crystal & symmetry & method & computed band gap [eV] & measured \\
\hline
Eu$_{2}$MgH$_{6}$ & P$\bar{3}$m1, no. 164 & DFT-HSE06 & 1.73 & - \\
KGe & P$\bar{4}$3n, no. 218 & DFT-HSE06 & 1.48 & - \\
C12TeF10 & P21 & r²SCAN+D4 & 2.90 & - \\
MgGa$_{2}$S$_{4}$ & I$\bar{4}$, no. 82 & DFT-HSE06 & 3.97 & - \\
Sc2OTe2 & C2/m & DFT-r2SCAN & 0.70 & - \\
InGaAsP & R3m, no. 160 & DFT-HSE06 & 1.12 & - \\
LiCu$_{2}$SbS$_{4}$ & I$\bar{4}$, no. 82 & TASK & 0.55 & - \\
ThCr2Si2-type LaCo$_{2}$Si$_{2}$ & - & DFT-r2SCAN & 0.00 & - \\
AgInI$_{4}$ & P2/c, no. 13 & DFT-HSE06 & 1.13 & - \\
Li$_{2}$SrSiO$_{4}$ & P3$_{1}$21, no. 152 & DFT-HSE06 & 6.47 & - \\
Rb2KScF6 & I4/m & DFT-HSE06 & 8.82 & - \\
MgGaAlS$_{4}$ & I$\bar{4}$, no. 82 & r²SCAN+rVV10 & 3.69 & - \\
β-BaB$_{2}$O$_{4}$ & - & DFT-r2SCAN & 5.46 & band gap 6.2 eV (β) \\
Cs$_{2}$S$_{2}$ & Immm, no. 71 & DFT-HSE06 & 2.70 & - \\
Ti5Pb3 & Cmcm & DFT-r2SCAN & 0.00 & - \\
Sr$_{2}$(CN$_{2}$)Cl$_{2}$ & C2/m, no. 12 & DFT-HSE06 & 5.46 & - \\
ZnMnTi2O6 & R3 & DFT-HSE06 & 3.58 & - \\
SiAs4Te7 & P-3m1 & DFT-HSE06 & 0.13 & - \\
HgP & C2/m, no. 12 & DFT-r2SCAN & 0.49 & - \\
ZrOTe & P4/nmm, no. 129 & DFT-HSE06 & 1.29 & - \\
Ta$_{6}$Fe$_{16}$Ge$_{7}$ & Fm$\bar{3}$m, no. 225 & DFT-r2SCAN & 0.00 & - \\
FeP$_{4}$O$_{11}$ & P$\bar{1}$, no. 2 & r²SCAN+U & 3.33 & - \\
CuAu2NbTe4 & P-42m & an optimally tuned hybrid with spin-orbit coupling & 1.28 & - \\
Ba$_{2}$CuO$_{2}$Se & P4/mmm, no. 123 & DFT-r2SCAN & 0.00 & - \\
Cu$_{3}$MoSe$_{4}$ & P$\bar{4}$3m, no. 215 & DFT-r2SCAN & 0.00 & - \\
KCr3S5 & C2/m & DFT-r2SCAN & 1.34 & - \\
SiSe & Cmc2$_{1}$, no. 36 & DFT-HSE06 & 1.02 & - \\
Bi$_{3}$InS$_{6}$ & R3m, no. 160 & DFT-HSE06 & 1.34 & - \\
IrSbTe & P2$_{1}$3, no. 198 & DFT-HSE06 & 1.26 & - \\
AuGaO2 & P63/mmc & DFT-HSE06 & 1.05 & - \\
Mg$_{3}$Zr$_{2}$O$_{7}$ & Cmcm, no. 63 & DFT-r2SCAN & 3.59 & - \\
RuRh & P$\bar{6}$m2, no. 187 & DFT-r2SCAN & 0.00 & - \\